## rhombohedral LaAlO3 (space group R-3c), Ca replacing La adjacent to Ca replacing La, in its lowest form at each charge
HSEsol results
remark: rough, as the host's stress is far from linear; one charge would lose its carrier to a band; not checked against measurements
pressure coefficient of the transition level's height above the valence band (+1/0): 18 meV/GPa
pressure coefficient of the transition level's depth below the conduction band (+1/0): -29 meV/GPa